With PBEsol, we obtain for CoGe (cobalt monogermanide) (Pm-3m, no. 221) (on the lattice of RuGe) a mean carrier speed at the Fermi energy of 4.802 10⁵ m/s and a maximum site-projected spin moment of 0.930 μ_B.
Calculations on Al<sub>4</sub>PtCoCu<sub>2</sub> (Cmmm, no. 65) with PBEsol yield a heat of formation of -0.51 eV/atom.